First-principles data

| formula | space group | method | shear modulus (Hill average) [GPa] | Young's modulus (Hill average) [GPa] | elastic constant C11 [GPa] | elastic constant C12 [GPa] | elastic constant C13 [GPa] | elastic constant C33 [GPa] |
|---|---|---|---|---|---|---|---|---|
| ScTiTaO6 | P42nm | SevenNet-0+D3(BJ) (machine-learned potential) | 84.31 | 222.6 | 251.9 | 184.1 | 149.5 | 404.7 |
| RhTi2N | R-3m | MACE-MPA-0 (machine-learned potential) | 61.11 | 164.7 | 310.5 | 97.37 | 123.0 | 316.1 |
| ordered InTe0.5S0.5 | R3m | rVV10 | 11.79 | 30.82 | 53.10 | 19.25 | 15.04 | 39.11 |
| Ni4Co4Ti | I4/mmm | EAM (force field) | 65.79 | 174.2 | 274.2 | 76.35 | 141.7 | 217.6 |